First-principles data

transition-state theory on HSE06-D3(BJ)//r²SCAN+rVV10 predicts that the etch step (*O)3ZrF + HCl(g) → (*O)2ZrClF···*OH (HCl adding across the Zr-O back bond; Zr in place of the reacting Si atom) on single-silanol-terminated (101) surface of α-cristobalite SiO$_2$ with a hydroxyl density of 4.9 nm⁻² (1.63 nm² supercell) (remark: r2SCAN+rVV10 missed its lab check on barriers) has a log₁₀ of the barrier-crossing rate (s⁻¹ per free site) from the gas phase at 250 °C and 1 Torr of 4.1 and a log₁₀ of the barrier-crossing rate (s⁻¹ per free site) from the gas phase at 600 °C and 1 Torr of 3.5.

DFT-PBEsol predicts that magnesium- and tantalum-codoped wurtzite AlN, with 16.7% and 8.33% of cation sites occupied, respectively ((0001) film, equibiaxial strain +3%, one SQS realization, cell contents Al$_{36}$Mg$_8$Ta$_4$N$_{48}$) (remark: not checked against measurements) has an a-axis lattice constant of 3.284 angstrom and a c-axis lattice parameter of 4.878 angstrom.

r²SCAN-D4//ωB97X-D3(BJ) predicts that gaseous GaHI (name: hydridoiodogallium) (remark: not checked against measurements; probably a little low, as the bonds to iodine come out too short) has a vertical EA of 1.43 eV and an anion vertical electron detachment energy (VEDE) of 2.40 eV.

DFT (r2SCAN) gives an As interstitial defect in diamond cubic Si (minimum-energy configuration at every charge state) a relaxation volume in charge state -1 with the Fermi level at the valence band maximum of 18.3 Å³, a relaxation volume (charge state -1, electron reservoir at the CBM) of 21.1 Å³, a ∂E^f/∂ε$_{biax}$, (001) plane, tensile ε > 0, q = -1, E$_F$ = VBM of -140 meV/%, a minimum ∂E$_{form}$/∂ε over orientations, uniaxial tension along [110] with lateral relaxation, charge state -1, Fermi level at E$_v$ of -137 meV/% and a formation energy change per unit tensile strain under [110] uniaxial stress, highest value over orientations, q = -1, E$_F$ at the valence band maximum of 8 meV/%.

hybrid DFT (HSE06) gives an oxygen vacancy near the a-Al$_2$O$_3$/β-Ga$_2$O$_3$($\bar{2}$01) interface (0.7 Å into the amorphous Al2O3 from interface 2, at a site bonded to 2 Al + 2 Ga, Fermi level at the VBM of β-Ga2O3, against O2 molecules) (remark: one site in one model; not checked against measurements) an E$_{form}$(q = +1) of 1.77 eV and an E$_{form}$(q = 0) of 5.45 eV.

HSE06 on r²SCAN geometries gives an H atom (neighbours Ga at 1.59 Å (which has 4 O); nearest O at 2.83 and 2.85 Å) at an O vacancy holding one H (charge 0; as H on metal; the missing O was bonded to 2 Ga and 1 Zn; nearest metals Ga at 1.8 Å, Ga at 2.0 Å, Zn at 2.3 Å, In at 3.4 Å and In at 3.9 Å) in low-density amorphous InGaZnO$_4$ (5.24 g/cm³) (remark: a learned potential made the glass; it may ionize in a larger cell; this form is never the stable one in HSE06) a s-projected atomic spin population (PAW sphere) of 0.015 electrons.

r²SCAN-D4//ωB97X-D3(BJ) predicts that the gas-phase oxidative addition RuCl2(CO)2 + NH3 → RuH(NH2)Cl2(CO)2 (remark: the same calculation in ωB97M-V missed its lab check on transition metals' reaction enthalpies) has an enthalpy change of the reaction at 298 K of 45.3 kJ/mol.

RPBE on rescaled r²SCAN geometries gives a free-standing 1.7 nm thick (100) film of CuAl2 (space group I4/mcm) (17 atomic layers, both faces Al-terminated and cut 1.09 Å above the next Al layer, 300 K, current along [001]) (remark: not checked against measurements) a ballistic conductance per unit width for a Fermi level shift of -0.2 eV of 17.9 G₀/nm, a ballistic conductance per unit width for a Fermi level shift of -0.1 eV of 18.7 G₀/nm, a ballistic conductance per unit width for a Fermi level shift of +0.1 eV of 20.5 G₀/nm and a ballistic conductance per unit width for a Fermi level shift of +0.2 eV of 20.3 G₀/nm.